Within PBE+D3(BJ), a 2D form of monoclinic MoSTe (space group No. 8) (2 layers) is found to have a calculated band gap E_g of 0.89 eV.

Within r²SCAN, In replacing Ge (In_Ge) in orthorhombic ordered Ge0.25Si0.75 (space group No. 26) (1 in 8) is found to have a substitutional energy of 1.17 eV.

Within revTPSS, a neutral O vacancy (site 2 of 2) in GeSiO4 (space group C2221) (24-atom cell, from the pure elements) (remark: doubtful: it includes the strain energy of another functional's geometry) is found to have an E_form of 3.78 eV.

Within LDA, monoclinic ordered Zr0.5Ti0.5Si (space group No. 11) is found to have a ΔH_f of -0.90 eV per atom.

Within SCAN, a 2D form of PbSnS3 (remark: doubtful) is found to have an electron affinity of 6.58 eV.

hexagonal ordered Ba0.5Sr0.5MnO3 (space group No. 187) was studied in MACE-MPA-0+D3(BJ) (machine-learned potential) (remark: not the ground state; doubtful: the cell and its end members may not have kept one structure), where its ΔH_mix relative to BaMnO3 (P63/mmc) and SrMnO3 (P63/mmc) equals 15.01 meV per atom.

Within GGA-PBEsol, Sn2CGe (space group P63mc) is found to have a density of states within about 0.2 eV of the Fermi energy of 0.223 states/eV per atom, a polycrystalline shear modulus in the Voigt-Reuss-Hill approximation of 31.65 GPa, a polycrystalline Young's modulus (Hill) of 82.83 GPa, a C11 of 105.5 GPa, a C12 of 51.21 GPa and a C13 of 46.71 GPa.

F replacing O (F_O) (5-fold site) in monoclinic ordered Rb0.5Na0.5HO (space group No. 6) (under +1% of biaxial strain in the (001) plane (on the ordered crystal's own axes), 25% F) was studied in GGA-PBE, where its lattice constant a equals 4.337 angstrom, its b-axis lattice constant equals 4.171 angstrom, its lattice parameter c equals 6.493 angstrom, its avg. dopant–NN distance equals 1.022 angstrom and its change in cell volume per atom equals 7.290 %.

Within LDA, a sheet of Ga6Te3Se2S is found to have a calculated band gap E_g of 1.17 eV.

rhombohedral ordered FeTe1.75S0.25 (space group No. 146) was studied in PET-OMat-S (machine-learned potential), where its ΔH_f equals -0.13 eV per atom.

Within GGA-PBE, the (100) surface of tetragonal AgTe2Se (space group No. 139) (5.8 Å film) is found to have a density of states within about 0.2 eV of the Fermi energy of 0.379 states/eV per atom.

The (110) surface of tetragonal Co2CdSi (space group No. 123) (3.9 Å film) was studied in GGA-PBEsol (remark: doubtful: it includes the strain energy of another functional's geometry), where its E_surf equals 2.00 J/m².

Within MACE-MPA-0 (machine-learned potential), hexagonal Zr6CoInSb (space group No. 189) is found to have a polycrystalline shear modulus in the Voigt-Reuss-Hill approximation of 47.52 GPa, a polycrystalline Young's modulus (Hill) of 124.2 GPa, a C11 of 175.4 GPa, a C12 of 77.53 GPa, a C13 of 85.70 GPa and a C33 of 124.7 GPa.

Within PET-OMAD-S+D3(BJ) (machine-learned potential), monoclinic ordered GaTe0.5Se0.25S0.25 (space group No. 6) is found to have an atomic volume of 24.8 Å³ per atom.

Zr replacing W (Zr_W) in orthorhombic W2MoSi6 (space group No. 69) (1 in 6) was studied in PET-OMat-S (machine-learned potential), where its substitutional energy equals 0.29 eV.

A neutral Pb-site vacancy (V_Pb) in tetragonal PdPb2 (space group No. 140) (24-atom cell, Pb-rich) was studied in PET-OMAD-S (machine-learned potential), where its E_form equals 0.91 eV.

Sb replacing Ge (Sb_Ge) (next to 1 Ge and 3 Sn) in trigonal SnSi2Ge3 (space group No. 156) (1 in 12) was studied in AM05 (remark: doubtful), where its density of states within about 0.4 eV of the Fermi energy equals 0.177 states/eV per atom.

Within PBE+D3(BJ), Al5P4As (space group Imm2) is found to have a calculated min. direct gap of 1.429 eV.

Within GGA-PBEsol, rhombohedral ordered In0.4Ga0.4Al0.2P (space group No. 160) is found to have a C13 of 41.04 GPa, a C33 of 154.1 GPa, a C44 of 36.40 GPa, a polycrystalline Poisson's ratio ν (Hill average) of 0.271, a H_V (empirical estimate) of 6.226 GPa and a polycrystalline longitudinal elastic wave velocity v_l of 5.645 km/s.

The (010) surface of monoclinic ordered GeS0.5Te0.5 (space group No. 8) (6.0 Å film) was studied in HSE03, where its ionization potential equals 4.96 eV.

The (11-20) surface of hexagonal LiNbO2 (space group No. 194) (7.2 Å film) was studied in r2SCAN+D3(BJ)-ATM (remark: doubtful: it includes the strain energy of another functional's geometry), where its E_surf equals 2.62 J/m².

The (110) surface of half-Heusler LuAuSn (11.8 Å film) was studied in PET-OMAD-S (machine-learned potential), where its E_surf equals 1.23 J/m².

Within GGA-PBE, MgCdZnO3 (space group P3m1) is found to have a ΔH_f of -1.63 eV per atom.

Within GGA-PBE, the (001) surface of orthorhombic TiCr2Si6 (space group No. 21) (12.7 Å film) (remark: doubtful) is found to have a mean nearest-neighbour (NN) spacing of 2.459 angstrom, a film thickness (nucleus to nucleus) of 10.84 angstrom and a minimum distance between any two atoms of 2.363 angstrom.